Computed values

Formula; Symmetry; Case; Functional; Result
monoclinic WMo₇N₈; Cm; -; DFT-PBEsol; electronic DOS in a window of about ±0.4 eV centered on the Fermi energy 0.398 states/eV per atom
Cd2SSe; R-3m; (11-20) surface, 4.0 Å film; DFT-PBE; γ_surf 0.30 J/m^2
CrB-type SrSi; Cmcm; (001) surface, 8.1 Å film; DFT-PBEsol; vacuum work function 2.46 eV
cubic CoCu₂ (110); Fm3̄m; 7.8 Å film; DFT-PBE; "mean nearest-neighbor separation 2.399 Å; extent of the slab's atomic coordinates along the surface normal 6.266 Å; minimum nearest-neighbour distance 2.396 Å"